Simulation summary

According to rev-vdW-DF2, BH3 adsorbed on Ir(111) precovered with 1.9 hfac per nm² (1.61 nm² cell, hfac: hexafluoroacetylacetonate) has a closest B(ads)–Ir(surf) contact of 2.12 Å, a closest H(ads)–Ir(surf) contact of 1.81 Å and a d_B–H of the adsorbed species of 1.34 Å.